Computed values

orthorhombic OsReTa$_{2}$HfB$_{2}$ (115) in No. 38
functional: DFT (r2SCAN)
surface formation energy: 3.32 J/m2

monoclinic Te$_{7}$Se$_{2}$ in No. 13, temperature: 300, bands: hse06, carriers: holes, doping: 19
functional: perturbation theory (r²SCAN)
optical dielectric constant (AMSET input): 12.1

V3MoN4 in P-6m2
functional: DFT (r2SCAN)
r2SCAN square-wire resistivity ρ (w = 8 nm, T = 300 K): 14.2 μΩ·cm

rhombohedral platinum disulphide in No. 166
functional: HSE06+D3, of the electrons alone, at long wavelengths
birefringence: 1.149
refractive index: 3.289

monoclinic ordered Mg$_{0.5}$Zn$_{0.5}$As in No. 14
functional: r²SCAN+rVV10
calculated minimum direct band gap: 1.21 eV

K2LiSbSe2S2 in Fmm2
functional: r²SCAN+rVV10
volume per atom: 26.0 Å³/atom

monoclinic Ge$_{2}$OsTe$_{2}$ in No. 14
functional: r²SCAN+rVV10
calculated E$_{gap}$: 0.34 eV

trigonal yttrium(III) fluoride in No. 165
functional: DFT (r2SCAN)
compression modulus: 137 GPa

rhombohedral Mg$_{6}$LuCsS$_{8}$ in No. 166, temperature: 300
functional: DFT (r2SCAN)
lattice thermal conductivity along the most conductive direction at 300 K (BTE, r2SCAN): 10.39 W/mK
average lattice thermal conductivity κ$_{L}$ at 300 K without isotope scattering (Boltzmann transport equation, r2SCAN): 8.20 W/mK
four-phonon scattering rate of heat-carrying phonons normalized to their total rate at 300 K (Boltzmann equation, r2SCAN functional): 10.0 %
phonon MFP at 50% of cumulative κ$_{L}$ at 300 K from the Boltzmann transport equation with r2SCAN: 26.6 nm
r2SCAN phonon thermal conductivity in the a direction at 300 K from Boltzmann transport theory: 10.39 W/mK
lattice contribution to the thermal conductivity along b at 300 K (Boltzmann transport, r2SCAN meta-GGA): 10.39 W/mK

Na5Mg3SbN in P4mm
functional: DFT (r2SCAN)
enthalpy of formation: -0.31 eV/atom

LuScO3 in P63cm, (21-30) surface
functional: DFT (r2SCAN)
surface formation energy: 1.33 J/m2

monoclinic NbNaO$_{2}$F$_{2}$ (100) in No. 4
functional: DFT (r2SCAN)
remark: may be polar
surface formation energy: 2.15 J/m2

LiSbTeSe in R3m
functional: DFT (r2SCAN)
volume per atom: 26.1 Å³/atom

orthorhombic YSb$_{3}$Te$_{7}$Se$_{2}$ in No. 20
functional: DFT (r2SCAN)
volume per atom: 34.7 Å³/atom

triclinic MgCrVP$_{2}$O$_{8}$F$_{2}$ in No. 2
functional: r²SCAN+U
calculated E$_{gap}$: 1.69 eV

YBi7Au8O24 in Pm
functional: DFT (r2SCAN)
volume per atom: 14.6 Å³/atom